First-principles data

pyrite-type PtP2 (Pa-3) by RPBE//rev-vdW-DF2 (remark: not checked against measurements) → harmonic free energy of formation at 200 °C (from solid Pt and black phosphorus) -0.652 eV/atom, harmonic free energy of formation at 300 °C (from solid Pt and black phosphorus) -0.643 eV/atom, harmonic free energy of formation at 400 °C (from solid Pt and black phosphorus) -0.634 eV/atom